Simulation summary

## the gas-phase ligand exchange WOF4 + TiCl4 → WOClF3 + TiCl3F
ωB97X-D3(BJ) results
length of the new tungsten–chlorine bond in the first reaction product: 2.27 Å
Mayer bond order of the first product's new tungsten–chlorine bond: 1.13
Hirshfeld atomic charge of tungsten in product 1: 0.92 e
length of the new titanium–fluorine bond in the second reaction product: 1.73 Å
Mayer bond index for the Ti-F bond formed in the second product: 1.03
charge on the titanium centre in the second product by Hirshfeld partitioning: 0.52 e

## the product complex of the gas-phase ligand exchange WO2Cl2 + Al(N(CH3)2)3 → WO2(N(CH3)2)Cl + Al(N(CH3)2)2Cl, singlet
ωB97X-D3(BJ) results
W–Cl distance (bond broken in the reaction): 4.60 Å
MBO(W–Cl) for the bond broken during the reaction: 0.00
Al–N distance (bond broken in the reaction): 4.42 Å
MBO(Al–N) for the bond broken during the reaction: 0.00
d(W–N) for the bond formed by the reaction: 1.92 Å
W-N MBO (bond formed on reaction): 1.28